Computed values

Task: estimate the DFT-HSE06 result for titanium substitution for cobalt at the seven-fold CoSi2(001)/Si(001) interface (sheet concentration of 1.69×10¹⁴ atoms/cm²) (remark: another sort of site lies lower; the contact is strongly strained; a lone dopant may differ; an idealized interface; the same calculation in r2SCAN failed its lab check).
Answer: dopant energy at the interface relative to that in bulk CoSi2 -0.70 eV

Q: What does DFT-r2SCAN give for Mo substituting for Co at the CoSi2(110)/Si(110) interface (sheet concentration of 1.59×10¹⁴ atoms/cm²) (remark: another sort of site lies lower; the contact is strongly strained; an idealized interface; this method failed its lab check)?
A: The dopant energy at the interface relative to that in bulk CoSi2 is -0.26 eV.

Task: estimate the DFT-r2SCAN result for substitutional In on the Si site at the TiSi(001)/Si(111) interface (sheet concentration of 0.49×10¹⁴ atoms/cm²) (remark: a nearly equal site gives another shift; the contact is strongly strained; an idealized interface; this method failed its lab check).
Answer: ΔE_seg (bulk Si → interface) -0.91 eV and dopant energy at the interface relative to that in bulk TiSi -1.07 eV

Q: What does DFT-r2SCAN give for B replacing Si at the interface between Si(001) and SiO2, dimer interface model (sheet concentration of 1.69×10¹⁴ atoms/cm²) (remark: an idealized interface; this method failed its lab check)?
A: The ΔE_seg (bulk Si → interface) is -0.21 eV.

Task: estimate the DFT-r2SCAN result for interstitial chlorine at the interface of Si0.75Ge0.25 grown on (001)-oriented silicon (sheet concentration of 0.84×10¹⁴ atoms/cm²) (remark: the alloy is an ordered stand-in).
Answer: ΔE_seg (bulk Si → interface) -0.06 eV and dopant energy at the interface relative to that in bulk Si0.75Ge0.25 0.04 eV

Q: What does DFT-HSE06 give for substitutional Bi on the Si site at the Y3Si5(0001)/Si(111) interface (sheet concentration of 1.3×10¹⁴ atoms/cm²) (remark: a lone dopant may differ; an idealized interface; the same calculation in r2SCAN failed its lab check)?
A: The ΔE_seg (bulk Si → interface) is -0.79 eV, the dopant energy at the interface relative to that in bulk Y3Si5 is 0.58 eV, the partition energy ΔE_part (Y3Si5 − Si) is -1.38 eV and the dopant-induced shift of the electron Schottky barrier is -0.12 eV.

Q: What does DFT-HSE06 give for substitutional Se on the Ge site at the NiGe(101)/Ge(111) interface (sheet concentration of 1.79×10¹⁴ atoms/cm²) (remark: the reference site may not be converged; an idealized interface; the same calculation in r2SCAN failed its lab check)?
A: The ΔE_seg (bulk Ge → interface) is -2.77 eV, the dopant energy at the interface relative to that in bulk NiGe is -1.57 eV and the partition energy ΔE_part (NiGe − Ge) is -1.20 eV.

Task: estimate the DFT-HSE06 result for Y in place of Ti at the interface of C54-TiSi2(010) on Si(001) (1.35×10¹⁴ per cm²) (remark: the contact is strongly strained; an idealized interface; the same calculation in r2SCAN failed its lab check).
Answer: E_seg (bulk C54-TiSi2 → interface) -1.96 eV